Within PBEsol+D3, GaAl₃PSbAs₂ (space group Pm, #6) (remark: doubtful: it includes the strain energy of another functional's geometry) is found to have an excess enthalpy over a mechanical mixture of Pm GaAl₃PAs₃ and Pm GaAl₃PSb₃ of 21.16 meV atom⁻¹.